First-principles data

ωB97M(2)//PBE0-D3(BJ) predicts that the gas-phase reaction InCl2(StBu) → InCl2(SH) + Me2C=CH2 (remark: not checked against measurements) has a one-step activation enthalpy at 298 K of 209.0 kJ/mol.
HSE06 on r2SCAN+rVV10 geometries predicts that the (100) 180° domain wall in orthorhombic Pca21 Hf$_{0.5}$Zr$_{0.5}$O$_2$ (with the tetragonal pattern reversed and the polar layers in register, cations ordered in planes that alternate along b) (remark: not checked against measurements) has a domain wall energy density of 292.3 mJ/m² and an energy barrier for rigid translation of the entire wall by one step, O crossing the cation plane of 49.4 mJ/m².
r²SCAN predicts that a Ga vacancy with added H near the interface of amorphous HfO2 on amorphous InGa3Zn2O8 (3.0 Å into the amorphous InGa3Zn2O8 from interface 1) (remark: one site in one model; includes a wider rearrangement of the stack; the passivant doesn't stay bonded at the defect; its depth differs with its charge; not checked against measurements) has a H dissociation energy to interstitial H 4.9 Å into a-InGa$_3$Zn$_2$O$_8$, E$_F$ at mid-gap of a-InGa$_3$Zn$_2$O$_8$ of 0.17 eV.
optB88-vdW//rev-vdW-DF2 gives Ta(NH$_2$)F$_4$* isomerization to Ta(HF)(NH)F$_3$* on ε-TaN(10$\bar{1}$1) (N termination) (remark: the same calculation in rev-vdW-DF2 missed its lab check) an activation energy from the adsorbed reactant of 1.62 eV.
scalar-relativistic r2SCAN gives an isolated neutral In–Sb atom pair (lowest electronic state found, head-on collision, by centre-of-mass energy) (remark: not checked against measurements) a classical turning point at 1 eV of 2.117 angstrom, a classical turning point at 3 eV of 1.982 angstrom, a classical turning point at 10 eV of 1.759 angstrom, a classical turning point at 30 eV of 1.513 angstrom, a classical turning point at 100 eV of 1.234 angstrom and a classical turning point at 300 eV of 0.991 angstrom.
r2SCAN+rVV10 gives a surface Si atom (bonded to 4 Ni and Si, and to Cl and W of the adsorbate; 0.2 Å above the adsorbate-free surface's top heavy atom) beside intact adsorbed WOCl4 on bare Pnma-NiSi(010) (shortest cell edge along b) (coverage 0.89 per nm²) (remark: the thin slab distorts; the surface is metastable, as it has a lower form; at best metastable, as a reacted form is lower) a shortest Si–Ni bond length of 2.33 angstrom, a longest Si–Ni bond length of 2.55 angstrom, a d_Si-Si of 2.50 angstrom, a Si–Cl bond length to the adsorbate of 2.37 angstrom and a Si–W bond length to the adsorbate of 2.52 angstrom.
RPBE ΔSCF on r2SCAN+rVV10 geometries predicts that an Al atom (in C4H10AlO; bonded to O and C, and to 2 Ru of the surface) of reacted AlMe2(OiPr) (split into C4H10AlO (on Al and Ru) and CH3 (on Ru)) on bare RuAl (110) substrate (coverage 1.00 per nm²) (remark: its lab check passed, but had no case like this; other products may be lower) has an Al 2p3/2 CLS relative to the substrate component of 0.76 eV.
r2SCAN+rVV10 gives the reaction SiH2Cl2 → SiH2Cl* + Cl* (dissociative adsorption) on Mo(110) surface, no adsorbates or surface termination groups (1.12 nm² cell) (remark: this method missed its lab check on barriers; a lower path may exist) an activation barrier from the adsorbed state of 0.01 eV, a saddle-point energy relative to the separated reactants of -2.86 eV and a reverse barrier of 1.04 eV.